crystal	case	theory	remark	infrared band strength per cell, summed over the two in-plane axes [km/mol]
clean Si(001)-2×1	band of the antisymmetric Si-H stretch of SiH2 bonded to Si (mixed with the Si-H stretch of SiH2 bonded to Ge and Si; one mode per cell) at the reacting site after the step Si2H6(g) → Si2H5* + H* (at the two atoms of one dimer (bare Si and bare Ge)), 2.4 nm² cell	DFT-PBEsol	not checked against measurements; the product may have lower forms; rough, from few k-points	38